DFT results

According to DFT-r2SCAN, Zn5Ba3 (space group P6_3/mmc) has an average volume per atom of 28 Å³ per atom.
At the r²SCAN+U level, Ni3Mn2SbP6O24 (space group P1) shows an average volume per atom of 12 Å³ per atom.
According to DFT-r2SCAN, BaRhPt (space group Imma) has an average volume per atom of 21 Å³ per atom.
According to DFT-r2SCAN, Zn3RuCa (space group Cmcm) has an average volume per atom of 18 Å³ per atom.
At the DFT-r2SCAN level, Cu4MgSc2La (space group R-3m) shows an average volume per atom of 19 Å³ per atom.
According to DFT-r2SCAN, Co2Fe (space group C2/m) has an average volume per atom of 11 Å³ per atom.
At the r²SCAN+U+rVV10 level, Fe2SrNaCl8 (space group C2/m) shows an average volume per atom of 27 Å³ per atom.
At the r²SCAN+rVV10 level, C13H15ClN4O3 (space group P1) shows an average volume per atom of 10 Å³ per atom.
At the DFT-r2SCAN level, Ga12Co6Sr (space group R-3m) shows an average volume per atom of 15 Å³ per atom.
At the DFT-r2SCAN level, Al4Ga4La3 (space group Immm) shows an average volume per atom of 22 Å³ per atom.
At the DFT-r2SCAN level, Ga3Sn5 (space group P4/mmm) shows an average volume per atom of 24 Å³ per atom.
At the DFT-r2SCAN level, Mg5YLa2 (space group I4/mmm) shows an average volume per atom of 28 Å³ per atom.
According to r²SCAN+rVV10, CaIrCl6 (space group C2/m) has an average volume per atom of 28 Å³ per atom.
At the r²SCAN+rVV10 level, LiSeBr4 (space group P-1) shows an average volume per atom of 27 Å³ per atom.
According to DFT-r2SCAN, ZnPdGd (space group P-62m) has an average volume per atom of 20 Å³ per atom.
At the r²SCAN+U level, TlMn3(BO3)4 (space group C2) shows an average volume per atom of 10 Å³ per atom.
According to DFT-r2SCAN, Fe3Sm2Si5 (space group P4/mnc) has an average volume per atom of 15 Å³ per atom.
According to r²SCAN+U, PbCd2Ni2O6 (space group C2/m) has an average volume per atom of 12 Å³ per atom.
At the DFT-r2SCAN level, Rb3TmB2O6 (space group P-3m1) shows an average volume per atom of 16 Å³ per atom.
At the DFT-r2SCAN level, NiGdSb2 (space group P4/nmm) shows an average volume per atom of 23 Å³ per atom.
At the DFT-r2SCAN level, TaZrC (space group C2/m) shows an average volume per atom of 15 Å³ per atom.
At the DFT-r2SCAN level, Cu2PS3 (space group Imm2) shows an average volume per atom of 17 Å³ per atom.
According to r²SCAN+rVV10, Ca5Ge2Sb2 (space group Cmce) has an average volume per atom of 29 Å³ per atom.
At the DFT-r2SCAN level, PdCoSc2 (space group P4/mmm) shows an average volume per atom of 17 Å³ per atom.